Within TASK, HfHgSe2 (P3m1, trigonal) is found to have an effective mass of electrons of 0.48 m0.
Within r²SCAN+D3(BJ)-ATM, KTiF5 (Immm) (on the lattice of KZrF5) is found to have a softest optical mode frequency at q = 0 (negative if unstable) of -256.3 cm-1, an average high-frequency dielectric constant of 1.943 and a long-wavelength index of refraction (isotropic average) of 1.394.